formula	space group	system	method	acoustic phonons' share of the electrons' resistance, to the nearest 5% [%]	electrons' density-of-states mass on HSE06's bands [mₑ]
trigonal In1 Si1 Te3	P-31m	carriers: electrons	PBEsol, with HSE06's band energies	10	1.02